Q: What does PET-OMat-S (machine-learned potential) give for WNbGe<sub>2</sub>Si<sub>2</sub> (Cmmm)?
A: The Debye temperature from elastic constants is 503.1 K.

Q: What does GFN1-xTB (tight binding) give for SiGeC6 (P-4m2) (1 + 1 superlattice)?
A: The Debye temperature from elastic constants is 1135 K.

Q: What does MACE-MPA-0+D3(BJ) (machine-learned potential) give for SnZrSrBaO<sub>6</sub> (P4mm) (1/1 superlattice)?
A: The Debye temperature from elastic constants is 506.0 K.

Task: estimate the GGA-PBE result for WSiGe (P4/mmm) (1/1 superlattice).
Answer: Debye temperature from elastic constants 512.3 K

Q: What does PET-OMAD-S (machine-learned potential) give for NbTaPSbS<sub>2</sub> (Cm) (1/1 superlattice)?
A: The Debye temperature from elastic constants is 334.1 K.

Q: What does r²SCAN give for CuAu-ordered Ga<sub>2</sub>PAs?
A: The Debye temperature from elastic constants is 395.1 K.

Task: estimate the PET-OMat-S (machine-learned potential) result for ZnPb<sub>2</sub>MgTe<sub>4</sub> (Cm).
Answer: Debye temperature from elastic constants 147.1 K

Q: What does PET-OMat-S (machine-learned potential) give for CrTaP<sub>2</sub> (Imm2)?
A: The Debye temperature from elastic constants is 406.8 K.